gallium zinc oxide (amorphous, 5 Ga per 1 Zn), Ga atom (with a share of the trapped electrons; neighbours O at 1.91, 2.09, 2.18 and 2.27 Å; nearest metal Zn at 2.58 Å; 1.52 Å from the defect) at an O vacancy with one H 2.4 Å away (charge -1; as H on metal; the missing O was bonded to 2 Ga and 1 Zn; the metals nearest to the vacant site are Ga at 1.5 Å, Zn at 1.7 Å, Ga at 2.1 Å, Ga at 2.6 Å and Ga at 2.9 Å)
functional: r2SCAN ΔSCF
remark: not checked against measurements; a learned potential made the glass; metals trap two of the electrons; without the cell's charged background, about 0.2 eV higher per unit of positive charge
Ga 2p core-level binding energy shift relative to the Ga average in the defect-free film: -0.43 eV

amorphous In-Ga-Zn oxide (In:Ga:Zn = 1:3:2), Ga atom (neighbours O at 1.84, 1.85 and 1.85 Å; H at 1.56 Å; nearest metal Ga at 2.96 Å; 1.56 Å from the defect) at interstitial H (charge -1; as H on metal; nearest metals Ga at 1.6 Å, Zn at 1.8 Å, Ga at 3.1 Å, In at 3.2 Å and Ga at 3.3 Å)
functional: HSE06 ΔSCF on r2SCAN geometries
remark: not checked against measurements; a learned potential made the glass; usually not the lowest form at this charge; without the cell's charged background, about 0.2 eV higher per unit of positive charge
Ga 2p core-level binding energy shift relative to the Ga average in the defect-free film: -0.07 eV

amorphous indium gallium zinc oxide with an atomic ratio of In:Ga:Zn = 2:1:1, Ga atom (neighbours O at 1.95, 1.96, 1.97, 2.11 and 2.13 Å; H at 1.61 Å; nearest metal Zn at 2.77 Å; 1.61 Å from the defect) at interstitial H (charge -1; as H on metal; nearest metals Ga at 1.6 Å, In at 2.6 Å, Ga at 2.7 Å, Zn at 2.7 Å and Ga at 2.8 Å)
functional: r2SCAN ΔSCF
remark: not checked against measurements; a learned potential made the glass; usually not the lowest form at this charge; without the cell's charged background, about 0.2 eV higher per unit of positive charge
Ga 2p core-level binding energy shift relative to the Ga average in the defect-free film: -0.83 eV

amorphous In-Ga-Zn oxide (In:Ga:Zn = 2:1:2), Ga atom (with a share of the trapped electrons; neighbours O at 1.92, 1.93 and 1.94 Å; nearest metal Zn at 2.45 Å; 1.74 Å from the defect) at an O vacancy (charge 0; the missing O was bonded to 1 In, 1 Ga and 1 Zn; nearest metals Ga at 1.7 Å, Zn at 1.8 Å, Zn at 2.6 Å, In at 2.9 Å and Ga at 3.7 Å)
functional: HSE06 ΔSCF on r2SCAN geometries
remark: not checked against measurements; a learned potential made the glass
Ga 2p core-level binding energy shift relative to the Ga average in the defect-free film: -0.63 eV